Simulation summary

Q: What does DFT (r2SCAN) give for RbYIn2I6 (R3)?
A: The theoretical band gap is 2.71 eV.

Task: estimate the r2SCAN0 result for B₄PBiSb₂ (R3m).
Answer: theoretical band gap 1.59 eV

In the lab, BiNbO4 (phase not stated) shows a band gap of 2.6 eV.
Task: estimate the AM05 result for BiNbO₄ (C2/c).
Answer: theoretical band gap 2.58 eV

Q: What does DFT-PBEsol give for NaLiCdSiS₂Se₂ (P1)?
A: The theoretical band gap is 1.68 eV.